Computed values

crystal	space group	case	method	remark	N(E) within ~0.2 eV of EF [states/eV per atom]
ZrTe (zirconium monotelluride)	P6̄m2, No. 187	+2.4% [0001] uniaxial strain, lateral dimensions fixed	r²SCAN	doubtful	0.143